First-principles data

When an In atom (bonded to 5 O; 3.26 Å from the defect) at interstitial H (charge -1; as a hydroxyl; nearest metals Zn at 2.4 Å, Zn at 2.5 Å, Zn at 2.6 Å, In at 3.3 Å and Ga at 3.4 Å) in low-density non-crystalline InGaZnO₄ (mass density 5.53 g/cm³) is calculated with r2SCAN (remark: such values missed their lab check, which had only other elements; a learned potential made the glass; it may ionize in a larger cell; metals trap two of the electrons, and in HSE06 such forms are almost never as stable as charge +1; includes a lasting rearrangement of the glass), the nuclear quadrupole interaction constant C_Q(¹¹⁵In) is -264 MHz and the quadrupole asymmetry parameter η is 0.14.